DFT results

formula	case	theory	lowest q = 0 optical phonon frequency ν_opt (minus sign if imaginary) [cm^-1]
Na3As-type Li3P	ε_biax = -0.5% in the (11-20) plane	MACE-MPA-0+D3(BJ) (machine-learned potential)	132.2